We ran B3LYP-D4/C-PCM with 12 explicit outer waters on aqueous [Cr(NH3)(OH)(H2O)4]²⁺ (octahedral, quartet) and found that its mean coordination bond length ⟨Cr–NH3⟩ is 2.071 angstrom, its Cr–O(H) bond length (avg.) is 1.924 angstrom, its mean bond length ⟨Cr–O_w⟩ is 2.022 angstrom, its number of H-bonds donated by the solute to the outer waters is 9 and its number of hydrogen bonds accepted from outer-sphere water molecules is 3.
When the [Cr(NH3)(H2O)5]³⁺ complex in water (octahedral, quartet) is calculated with B3LYP-D4/C-PCM with 12 explicit outer waters, the mean coordination bond length ⟨Cr–NH3⟩ is 2.066 angstrom, the mean bond length ⟨Cr–O_w⟩ is 2.003 angstrom, the number of H-bonds donated by the solute to the outer waters is 11 and the number of hydrogen bonds accepted from outer-sphere water molecules is 0.00.